DFT results

| compound | case | theory | remark | result |
|---|---|---|---|---|
| Re/Ir(111) (single adatom) | unreacted on the surface | r2SCAN+rVV10 | this method missed its lab check | adatom adsorption energy vs. free atom, sign chosen so that positive means bound 5.55 eV |
| single Co atom adsorbed on a pseudomorphic Rh bilayer on Cu(111) | - | r2SCAN+rVV10 | not checked against measurements; probably depends on the cell's size; the slab's magnetism may be an artefact; the added element's arrangement is assumed | activation energy for adatom hopping along the easiest direction 0.181 eV; hopping diffusion barrier along the second easiest direction 0.557 eV; barrier for replacement of a surface-layer atom by the adatom (exchange process) 0.695 eV |
| reaction Si2Cl6* → 2 SiCl3* on Si-terminated CoSi2(111) precovered with 3.4 (Cp) per nm² | A = 1.49 nm² | harmonic transition-state theory on optB88-vdW//rev-vdW-DF2 | the same calculation in rev-vdW-DF2 missed its lab check on clean surfaces' barriers; the layer rearranges into a higher form than its reference, and a lower one may exist; the search may have missed a lower arrangement of the layer; the barrier may be too low, as DFT didn't follow the whole path; DFT didn't follow the whole path; may be too fast, as any rise to the separated fragments isn't counted | log10 of the forward rate coefficient in s⁻¹ at 200 °C -19.3; log10 of the forward rate coefficient in s⁻¹ at 300 °C -13.8; log10 of the forward rate coefficient in s⁻¹ at 400 °C -9.9; common logarithm of the reaction probability per surface collision from the gas phase at 300 °C, layer blocking not included -24.5 |
| amorphous oxide of In and Ga in the atomic ratio 3:1 | In atom (neighbours O at 2.10, 2.10, 2.21, 2.27 and 2.50 Å; H at 1.84 Å; nearest metal Ga at 3.10 Å; 1.84 Å from the defect) at interstitial H (charge -1; as H on metal; nearest metals In at 1.8 Å, In at 2.3 Å, Ga at 2.4 Å, Ga at 2.6 Å and Ga at 2.9 Å) | LAK ΔSCF on r2SCAN geometries | not checked against measurements; a learned potential made the glass; it may ionize in a larger cell; usually not the lowest form at this charge; without the cell's charged background, about 0.2 eV higher per unit of positive charge | E_B(In 3d) − ⟨E_B(In 3d, defect-free film)⟩ -0.61 eV |